{"formula": "zero-bias MIM junction of FE Hf0.5Zr0.5O2(001) (Pca2_1) with Al(110) on both sides", "case": "fcc aluminum strained onto a cation-ordered film of 8 cation planes, sharp-interface monodomain model, polarization relative to the cubic CaF₂-type structure, first plane at the tail of the polarization vector", "xc": "r²SCAN+rVV10", "remark": "not checked against measurements; the electrode is strained by up to 6.9%; an electrode reconstructed", "average cation charge from Bader analysis in cation layer 1 [e]": 2.44, "average cation charge from Bader analysis in cation layer 2 [e]": 2.67, "average cation charge from Bader analysis in cation layer 3 [e]": 2.67, "average cation charge from Bader analysis in cation layer 4 [e]": 2.67, "average cation charge from Bader analysis in cation layer 5 [e]": 2.67, "average cation charge from Bader analysis in cation layer 6 [e]": 2.67}